Calculated properties

Formula & Symmetry & Functional & Result \\
\hline
ZrCo3Ge4 & Pm & DFT (PBEsol) & E$_{form}$ -0.30 eV per atom \\
TiZr2CrN4 & R3m & PBEsol+DMFT & largest paramagnetic-state d-shell local moment at long times 1.920 μB; max. d-shell μ$_{inst}$ 2.456 μB \\